When aluminum-site palladium in In3AlAs4 [P-43m, #215] (alloy with ordered site occupancies) is calculated with HSE06, the maximum stable charge state is 1 e and the minimum stable charge q_min is -1 e.
When aluminum-site cadmium in Al2SbAs [P-4m2, #115] (alloy with ordered site occupancies) is calculated with r2SCAN+rVV10 with HSE06 band edges (remark: a further charge may be stable; this method missed its lab check), the maximum stable charge state is 0.00 e and the minimum stable charge q_min is -1 e.
We ran dielectric-dependent range-separated hybrid r2SCAN on P on W's site in free-standing monolayer 2H-WS2 and found that its highest stable charge state is 1 e and its most negative thermodynamically stable charge is -1 e.
We ran HSE06 on sulfur-site bromine in Ge4Se3S [P-1, #2] (alloy with ordered site occupancies) (remark: a further charge may be stable; this method missed its lab check) and found that its maximum stable charge state is 1 e and its minimum stable charge q_min is 0.00 e.
We ran r2SCAN+rVV10 with HSE06 band edges on Mo on Ga's site in GaAlSb2 [P-4m2] (an ordered alloy) (remark: a further charge may be stable) and found that its maximum stable charge state is 1 e.
We ran r2SCAN with HSE06 band edges on Bi on S's site in zinc-blende CdS [F-43m] (remark: a further charge may be stable; a charge may not be stable; this method missed its lab check) and found that its maximum stable charge state is 5 e.
We ran HSE06 on aluminum-site calcium in Al8SbAs7 [F-43m, #216] (site 16e of an ordered alloy, 4 As neighbours, ⟨d⟩ = 2.48 Å) (remark: not checked against measurements) and found that its maximum stable charge state is 0.00 e and its minimum stable charge q_min is -1 e.
When hafnium-site copper in HfSiO4 [I41/amd, #141] is calculated with r2SCAN with HSE06 band edges (remark: this method missed its lab check), the maximum stable charge state is 1 e and the minimum stable charge q_min is -3 e.
When yttrium-site strontium in YAl3N4 [Cm, #8] (alloy with ordered site occupancies) is calculated with r2SCAN with HSE06 band edges (remark: a further charge may be stable; this method missed its lab check), the maximum stable charge state is 1 e and the minimum stable charge q_min is -1 e.
When gallium-site vanadium in CuAu-ordered GaAlAs2 [P-4m2, #115] (alloy with ordered site occupancies) is calculated with HSE06 (remark: this method missed its lab check), the maximum stable charge state is 0.00 e and the minimum stable charge q_min is -1 e.
When magnesium-site bismuth in MgZn3Se4 [P-43m, #215] (alloy with ordered site occupancies) is calculated with DD-RSH-CAM (remark: a lower state may be missing; a further charge may be stable), the maximum stable charge state is 1 e and the minimum stable charge q_min is -1 e.
When aluminum-site calcium in InAlP2 [P-4m2, #115] is calculated with HSE06 (remark: a lower state may be missing; a further charge may be stable; not checked against measurements), the maximum stable charge state is 0.00 e and the minimum stable charge q_min is -1 e.